DFT results

Within harmonic transition-state theory on rev-vdW-DF2, the reaction CH₂CCH* + O* → CHCCH* + OH* on the Mo(110) surface (remark: this method missed its lab check on barriers) is found to have a log10 of the forward rate constant in s⁻¹ at 200 °C, per site at unit coverages of -1.8, a log10 of the forward rate constant in s⁻¹ at 300 °C, per site at unit coverages of 0.8, a log10 of the forward rate constant in s⁻¹ at 400 °C, per site at unit coverages of 2.6 and a 300 °C reverse rate constant per site at unit coverages, log10(k/s⁻¹) of 7.5.
the reaction Ru(cymene)(tmm)* → Ru(cyclo[C(C(CH3)2)CHCHC(CH3)CHCH])(tmm)* + H* on Ru(0001) (cymene: p-cymene, tmm: trimethylenemethane) was studied in harmonic transition-state theory on rev-vdW-DF2 (remark: this method missed its lab check on barriers), where its log10 k_fwd (s⁻¹) at 200 °C equals 11.6, its log10 k_fwd (s⁻¹) at 300 °C equals 11.8, its log10 k_fwd (s⁻¹) at 400 °C equals 12.0, its 300 °C reverse rate constant per site at unit coverages, log10(k/s⁻¹) equals -16.1 and its log10 of the fraction of gas-phase collisions with the surface that lead to reaction at 300 °C equals 0.0.